At the r2SCAN level, ordered Sn0.5Ge0.5S (space group #31) shows a r2SCAN hole effective mass averaged in the layer plane of 0.27 mₑ.